| crystal | space group | theory | remark | result |
|---|---|---|---|---|
| ordered Zr₁.₅Ti₀.₅BiP | P3m1 | SevenNet-l3i5 (machine-learned potential) | - | isotropic shear modulus μ (Hill approximation) 41.45 GPa; Young's modulus (Voigt–Reuss–Hill average) 109.6 GPa; elastic constant C11 152.4 GPa; elastic constant C12 75.41 GPa; elastic constant C13 84.36 GPa; elastic constant C33 129.1 GPa |
| Rb₄AuBr₃ | Cmmm | PBEsol | without LO-TO splitting | highest optical phonon frequency at Γ 91 cm^-1 |
| MgZn₂Te₃ | P3m1 | HSE06 | - | computed minimum direct energy gap 2.245 eV |
| Al₂S₂Se | I4₁md | PBEsol | - | static εr 7.4 |
| BaCaSi4 | P-3m1 | PET-OMat-S (machine-learned potential) | - | B0 53 GPa |
| TiCd2 | P4/nmm | PBEsol | - | c-axis resistivity–mean free path product 17.40 10⁻¹⁶ Ω m²; Hill-averaged Poisson ratio 0.355; longitudinal sound speed in the polycrystalline material 3.852 km/s; transverse elastic wave velocity in the polycrystal 1.826 km/s; elastic Debye temperature θD 229.5 K |
| VW | Cmme | r²SCAN | - | atomic volume 14.7 Å³ per atom |
| TaCo2Al2 | Fmmm | PBEsol+DMFT | - | computed Eg 0.00 eV |